First-principles data

monoclinic LaAuBi (#12) by r2SCAN+rVV10 -> reflectance at 450 nm 51 %, reflectance at 550 nm 51 %, reflectance at 633 nm 55 %, reflectance at 650 nm 54 %
orthorhombic caesium pentafluorotellurate(IV) (#62) by r²SCAN -> shear modulus G 6.0 GPa, elastic modulus 15.7 GPa, Poisson coefficient 0.30, density 4.21 g/cm3, incompressibility K 12.3 GPa, universal anisotropy index A^U 1.7; vs measured: density = 4.12 g/cm³ (orthorhombic, single crystal, measured density)
tetragonal Ba2CuAu3Sb4 (#115) by r2SCAN+rVV10 -> per-atom electron population of the occupied Sb(5s) states 1.8, Sb 5s-band center vs. EF (occupied states) -9.52 eV, per-atom electron population of the occupied Sb(5p) states 3.9, Sb 5p-band center vs. EF (occupied states) -3.24 eV
trigonal LaMg2MnH8 (#164) by r²SCAN -> average Bader volume of La 20.8 Å3, average Bader volume of Mg 5.5 Å3, average Bader volume of Mn 11.6 Å3, average Bader volume of H 8.4 Å3
monoclinic CoSnF4 (#5) by r2SCAN+U -> dNN(Co–F) 1.97 Å, dNN(Sn–F) 2.09 Å
orthorhombic LaGeSi (#71) by r²SCAN -> width of the hyperbolic region 0.00 eV, average interband dielectric loss factor ε″ over the 800–2500 nm band 34
SrZnSbH (P4/nmm) by r²SCAN -> interband ε2 at 3 eV 23, interband ε2 at 5 eV 8.8
orthorhombic Ba2RuO3 (#71) by r²SCAN -> shear modulus G 37.5 GPa, elastic modulus 99.7 GPa, Poisson coefficient 0.33, density 6.67 g/cm3, incompressibility K 96.2 GPa, universal anisotropy index A^U 0.14
tetragonal SrCa3Pt4 (#123) by r²SCAN -> mean atomic volume 21.8 Å3/atom
tetragonal Y2Cu3AuAl4 (#115) by r²SCAN -> λ_dip (reflectance) 520 nm, reflectance at the dip 38 %
BaPaAs2 (R-3m) by HSE06 -> calculated smallest valence-to-conduction band separation at the same k-point 0.47 eV
rhombohedral KIF2 (#166) by r²SCAN -> density-of-states mass of conduction electrons 0.92 m_0, Nc at room temperature 2.2e+19 cm⁻³, energy separation to the next conduction band 3.42 eV, hole eff. mass 2.5 m_0, valence-band density-of-states effective mass 5.0 m_0, Nv at room temperature 2.8e+20 cm⁻³
triclinic Pd3InP (#1) by r²SCAN -> colour parameter L* 77, CIELAB a* 0.00, CIELAB yellow-blue coordinate b* 4, C*ab 4
UO2(SeO3) (P21/m) by r2SCAN+rVV10 -> average electron effective mass 40.00 m_0
tetragonal Ba2Ca4Bi3F2 (#139) by r2SCAN+rVV10 (remark: metallic, and in good metals electrons carry most of the heat) -> B/G ratio 1.52, speed of sound (longitudinal) 3.64 km s⁻¹, transverse wave speed cT 2.16 km s⁻¹, average acoustic velocity 2.39 km s⁻¹, θD 230 K, amorphous limit of the lattice thermal conductivity 0.46 W/(m·K)
triclinic C6H6BIO2 (#2) by r2SCAN+rVV10 -> average Bader volume of C 12.0 Å3, average Bader volume of H 5.2 Å3, average Bader volume of B 2.1 Å3, average Bader volume of O 17.1 Å3, average Bader volume of I 45.8 Å3
ZnGa2Al (P4/mmm) by r²SCAN -> dNN(Zn–Ga) 2.81 Å, dNN(Ga–Al) 2.84 Å
RbPbLaBr6 (P-31c) by r2SCAN+rVV10 -> calculated energy gap 4.10 eV
Rb4RuO4 (I4/m) by r²SCAN -> TCW -21 K
PtO(PO4) (C2/c) by r²SCAN -> ħω_p (intraband, unscreened) 1.55 eV, smallest principal value of unscreened ħω_p 0.60 eV, lowest bulk plasmon energy 1.67 eV, width of the transparency window above the plasmon 0.00 eV, solar absorptance of an opaque sample 75 %, visible transmittance T_vis at a film thickness of 10 nm 85 %
monoclinic Sr8CuN2 (#12) by r2SCAN+rVV10 -> heat of formation -0.26 eV/atom
tetragonal Mg3TiPd4 (#123) by r²SCAN -> ratio of absorption cross-section to particle volume for a small sphere suspended in water at wavelengths of 400 to 700 nm 26 μm²/μm³, ratio of absorption cross-section to particle volume for a small sphere suspended in water at wavelengths of 700 to 1350 nm 5.0 μm²/μm³
CoMn2S4 (Fd-3m) by r²SCAN -> magnetization M 0.71 μB/atom
orthorhombic Ni3Pt (#47) by r²SCAN (remark: metallic, and in good metals electrons carry most of the heat) -> electronic contribution to the thermal conductivity (WF law, PBEsol, 300 K) 200 W/(m·K), B/G ratio 2.42, speed of sound (longitudinal) 5.17 km s⁻¹, transverse wave speed cT 2.67 km s⁻¹, average acoustic velocity 2.99 km s⁻¹, θD 390 K, amorphous limit of the lattice thermal conductivity 1.1 W/(m·K)
rhombohedral Zn2CrV3O8 (#148) by r2SCAN+U -> modulus of the chromium nuclear quadrupole coupling e²Qq/h 0.342 MHz, highest NQR transition frequency for Cr 0.171 MHz, EFG Vzz (V) -7.53 ×10²¹ V/m², asymmetry parameter η of the V EFG tensor 0.35, modulus of the vanadium nuclear quadrupole coupling e²Qq/h 9.47 MHz, highest NQR transition frequency for V 2.00 MHz
C7H4N2F2 (P-1) by r2SCAN+rVV10 -> density-of-states mass of conduction electrons 9.0 m_0, Nc at room temperature 6.8e+20 cm⁻³, energy separation to the next conduction band 0.03 eV, hole eff. mass 27 m_0, valence-band density-of-states effective mass 15 m_0, Nv at room temperature 1.5e+21 cm⁻³
monoclinic Rb2YPaSe4 (#10) by r2SCAN+rVV10 -> heat of formation -1.78 eV/atom
rhombohedral Cs2Pt3PaO12 (#166) by r²SCAN -> Pt magnetic moment 0.34 μ_B
triclinic C3H10Cl5Hg2N (#2) by r2SCAN+rVV10 shifted to the HSE06 gap -> direct absorption edge (α = 1 μm⁻¹) 4.27 eV, calculated absorption edge offset above Eg 0.11 eV, direct absorption edge (α = 10 μm⁻¹) 4.82 eV, absorption coefficient at 589 nm from direct transitions 0.00 per μm, theoretical maximum power conversion efficiency of a 0.5 μm thick solar cell from direct absorption 0.0 %
orthorhombic BaPb(SO4)2 (#26) by r²SCAN -> average Bader volume of Ba 22.8 Å3, average Bader volume of Pb 20.9 Å3, average Bader volume of S 3.4 Å3, average Bader volume of O 14.4 Å3
orthorhombic V3GaC (#63) by r²SCAN -> interband ε2 at 3 eV 16, interband ε2 at 5 eV 9.8
trigonal AgZnRuF6 (#163) by r²SCAN -> density 5.04 g/cm3